Computed values

shorted FeCAP made of (111)-oriented Pca21 Hf0.5Zr0.5O2 and Ru(0001) electrodes, 10 cation planes thick, ordered alloy, hcp Ru strained to fit the film, abrupt single-domain model, polarization counted from cubic fluorite, planes counted from the interface that the polarization points away from | r2SCAN+rVV10 (remark: not checked against measurements) | mean cation Bader charge in cation plane 1 2.57 e | mean cation Bader charge in cation plane 2 2.67 e | mean cation Bader charge in cation plane 3 2.67 e | mean cation Bader charge in cation plane 4 2.67 e | mean cation Bader charge in cation plane 5 2.67 e | mean cation Bader charge in cation plane 6 2.67 e